First-principles data

With r²SCAN, we obtain for TiInB in P-3m1 a formation energy of -0.60 eV/atom.